GGA-PBEsol run on cubic molybdenum (Mo) (Im-3m, #229), foreign Sb atom on the (110) crystal face, Sb atom adsorbed at the step, Sb–Sb spacing 8.1 Å along it, steps running along [1-11] between 11.5 Å terraces on non-reconstructed vicinal (5 4 -1) finished: vertical distance above the unrelaxed step edge = 0.02 Å, lateral offset from the unrelaxed step edge toward the lower terrace = 2.54 Å, nearest Sb–Mo separation = 2.77 Å
GGA-PBEsol run on cubic tungsten (W) (Im-3m, #229), foreign Al atom on the (110) crystal face, surface: vicinal (5 4 -1), unreconstructed, step direction: [1-11], terrace width: 11.6 Å, line density: 1 Al per 8.2 Å of step, site: step edge, substituting W finished: vertical distance above the unrelaxed step edge = -0.05 Å, lateral offset from the unrelaxed step edge toward the lower terrace = -0.05 Å, nearest Al–W separation = 2.71 Å
GGA-PBEsol run on cubic rhodium (Rh) (Fm-3m, #225), foreign Cu atom on the (111) crystal face, surface: vicinal (332) (unreconstructed), step: B (close-packed, triangular microfacet), terrace width: 12.3 Å, coverage: 1 Cu/8.0 Å of step, configuration: step-attached adatom finished: vertical distance above the unrelaxed step edge = -0.20 Å, lateral offset from the unrelaxed step edge toward the lower terrace = 2.15 Å, nearest Cu–Rh separation = 2.46 Å
GGA-PBEsol run on cubic iridium (Ir) (Fm-3m, #225), foreign In atom on the (111) crystal face, surface: vicinal (332) (unreconstructed), step: B (close-packed, triangular microfacet), terrace width: 12.5 Å, coverage: 1 In/8.1 Å of step, configuration: step-attached adatom finished: vertical distance above the unrelaxed step edge = 0.09 Å, lateral offset from the unrelaxed step edge toward the lower terrace = 2.32 Å, nearest In–Ir separation = 2.78 Å